DFT results

[rev-vdW-DF2] pristine AlN(10-10), ordered monolayer of the phosphonic acid C12H11O3P (R-PO(OH)2 → RPO3H* + H*, R = biphenyl-4-yl, H* on a surface anion), Γ = 3.24 molecules nm⁻², 1/cell (remark: this kind of calculation missed its lab check; such tilts were far too large; protons moved, so the layer isn't quite the equation's product): tilt of the tails from the surface normal = 43 degrees